Experiment gives CuTi (amorphous) a Poisson's ratio of 0.36 (293 K). B2 CuTi was studied in r2SCAN, where its C12 equals 121.8 GPa, its C44 equals 73.87 GPa, its max. atomic spin moment m_s equals 0.663 μ_B, its Poisson's ratio from the Hill-averaged bulk and shear moduli equals 0.345, its longitudinal sound speed in the polycrystalline material equals 5.613 km s⁻¹ and its aggregate shear-wave velocity V_S equals 2.729 km s⁻¹.